Simulation summary

- Cs2RbTlO3 in C2/m: HSE06 calculated lowest direct bandgap 3.07 eV, calculated E_g (with SOC) 3.02 eV, calculated lowest direct energy gap with spin–orbit effects 3.08 eV
- NH4Au(SCN)2 in C2/c: r2SCAN+rVV10 closest N–H contact distance 1.02 Å, closest C–N contact distance 1.17 Å, closest C–S contact distance 1.65 Å, closest Au–S contact distance 2.31 Å
- Co1 Cu1 Pt1 Ti1 in Pmmm: r²SCAN imaginary part of the interband dielectric function at 0.5 eV 25, imaginary part of the interband dielectric function at 0.75 eV 28, imaginary part of the interband dielectric function at 1 eV 36, imaginary part of the interband dielectric function at 1.25 eV 45, imaginary part of the interband dielectric function at 1.5 eV 46, imaginary part of the interband dielectric function at 2 eV 47
- Ga3 Ge2 La3 Pd1 in P6̄2m: r²SCAN elastic stiffness constant C11 89.7 GPa, elastic stiffness constant C12 63.1 GPa, elastic stiffness constant C13 53.8 GPa, elastic stiffness constant C33 151 GPa, elastic stiffness constant C44 61.2 GPa
- Al11 La1 Ni1 in C2/m: r²SCAN La 5d PDOS at E_F (states/eV/La atom) 0.64, La 4f PDOS at E_F (states/eV/La atom) 0.19, Ni 3d PDOS at E_F (states/eV/Ni atom) 0.48, Al 3p PDOS at E_F (states/eV/Al atom) 0.25
- Bi1 S2 Se3 Y6 in C2/m: r²SCAN occupied Se 4p band center relative to the Fermi level -5.02 eV, S 3p PDOS per atom integrated over occupied states 4.6, occupied S 3p band center relative to the Fermi level -5.69 eV
- C₂₀H₁₄Br₄N₆O₆ in P1̄: r2SCAN+rVV10 volume 11.3 Å3/atom
- Co1 Mg3 Pd2 Sn3 in P6̄2m: r²SCAN average Bader volume of Mg 6.1 Å^3, average Bader volume of Co 16.6 Å^3, average Bader volume of Pd 26.7 Å^3, average Bader volume of Sn 24.7 Å^3
- Bi4 La2 Rh1 in P4̄m2: r2SCAN+rVV10 incompressibility 61 GPa
- Rb2PbZn2Se4 in C2/m: r2SCAN+rVV10 VBM-referenced center of mass of the occupied Zn 3d partial DOS -6.95 eV, Se 4p PDOS per atom integrated over occupied states 5.1, VBM-referenced center of mass of the occupied Se 4p partial DOS -2.30 eV
- F5 O2 Zr1 in Cmmm: r2SCAN+rVV10 average Bader volume of Zr 9.1 Å^3, average Bader volume of O 13.1 Å^3, average Bader volume of F 14.3 Å^3
- Ag1 Ga6 In12 in R3̄: r²SCAN distance between nearest gallium atoms 2.70 Å, closest In–Ga contact distance 2.90 Å, closest Ag–In contact distance 2.91 Å